Crystal & Functional & Remark & Result \\
\hline
the gas-phase addition RuO4 + GeH4 → RuO2(GeH3O)(OH) & ωB97X-D3(BJ) & - & Hirshfeld charge on the Ru in the product 0.88 e; Hirshfeld charge on the Ge in the product 0.38 e \\
the gas-phase oxidative addition Ru(C6H6) + SiHCl3 → RuH(SiCl3)(C6H6) & ωB97X-D3(BJ) & an atom bridges the metal and another atom in the product & Hirshfeld charge on the Ru in the product 0.17 e \\